Formula & Case & Functional & Remark & Result \\
\hline
amorphous Al2O3 with 7.2 OH per nm² & reaction [C5H9O2]* + MoO2Cl2 → Cl* + [C5H9O2]MoO2Cl at a full inhibitor layer of pivalic acid (bound by tBuCOOH + OH* → C5H9O2* + H2O; 3.6 per nm²), less one molecule per cell,, 1.11 nm² cell, gas at 10 Pa & transition-state theory on r²SCAN+rVV10 & not checked against measurements; from a constrained structure, not a true saddle; one patch of a glass that a learned potential made; the products lie above the transition state; the slab has a lower form; with estimated vibrations & log10(ν / s⁻¹) of the reaction out of the adsorbed state at 400 °C 13.2; base-10 logarithm of the unimolecular rate constant from the adsorbed state in s⁻¹ at 400 °C -2.3 \\
In-Ga-O in the amorphous phase (In:Ga at. ratio 1:2) & In atom (bonded to 6 O; 2.12 Å from the defect) at an O vacancy (charge +2; the missing O was bonded to 1 In and 2 Ga; nearest metals Ga at 2.1 Å, In at 2.1 Å, Ga at 2.2 Å, Ga at 2.6 Å and Ga at 3.4 Å) & LAK on r²SCAN geometries & such values missed their lab check, which had only other elements; a learned potential made the glass; includes a lasting rearrangement of the glass & ¹¹⁵In NQCC (C_Q) -107 MHz \\